Computed values

compound; case; functional; remark; result
magnesium atom replacing aluminum at the Σ3 [1-10](112) symmetric tilt grain boundary in RuAl of CsCl type; area per solute atom of 0.87 nm²; RPBE; not checked against measurements; segregation energy from a substitutional site in bulk RuAl (negative if bound) (most stable site) -0.30 eV
P substituting for Ru at the coincidence interface of RuAl(110) with Si-terminated 3C-SiC(111); substituting on the most compressed Ru site, one solute atom per 1.64 nm², matched at 13:20 surface cells, rotated by 16.1°, SiC strained by 0.8% and -1.3%; r2SCAN; "not checked against measurements; an idealized interface, with no sites tried inside the SiC; the host has moments that may be an artifact"; segregation energy from a substitutional site in bulk RuAl (negative if bound) -0.07 eV
Cl substituting for Al at the RuAl(110)/Ta-terminated WC-type TaN(0001) coincidence interface; Γ = 1/1.51 atoms/nm², 6:10 interface supercell, twisted by 24.7°, TaN lattice strained 1.6% and -0.5%; r2SCAN; "not checked against measurements; an idealized interface, with no sites tried inside the TaN"; segregation energy from a substitutional site in bulk RuAl (negative if bound) (most stable site) -1.52 eV
Si substituting for Al at the metastable form of the coincidence interface of RuAl(110) with O-terminated α-quartz SiO2(0001); substituting on the most compressed Al site, one solute atom per 1.26 nm², matched at 10:6 surface cells, rotated by 0°, SiO2 strained by 1.1% and -1%; r2SCAN; "not checked against measurements; an idealized interface, with no sites tried inside the SiO2; the partner has distorted; the clean interface may be only metastable; may not be fully relaxed; the host has moments that may be an artifact; the interface was relaxed in a higher electronic state"; segregation energy from a substitutional site in bulk RuAl (negative if bound) -0.27 eV
Ru-site Cl at the commensurate RuAl(110)/TiN(111) heterointerface, Ti-terminated on the TiN side; substituting for Ru 1.0 Å from the interface plane, one solute atom per 1.64 nm², matched at 13:21 surface cells, rotated by 11.3°, TiN strained by 1.7% and -1.2%; r2SCAN; "not checked against measurements; an idealized interface, with no sites tried inside the TiN"; segregation energy from a substitutional site in bulk RuAl (negative if bound) -1.12 eV
Ru replacing Al at the coincidence interface between RuAl(110) and Ti(0001); one antisite atom per 1.26 nm², matched at 10:18 surface cells, rotated by 5.3°, Ti strained by -2.2% and -4.2%; PBEsol; "not checked against measurements; an idealized interface, with no sites tried inside the Ti; a lower structure may exist; a lower, rearranged form isn't counted"; segregation energy from a substitutional site in bulk RuAl (negative if bound) (most stable site) -0.89 eV